Computed values

With the RPA on two polymorphs (on PBEsol's orbitals), we obtain for α-NaAlO₂ an E_RPA − E_RPA(other polymorph) of 25 meV per atom.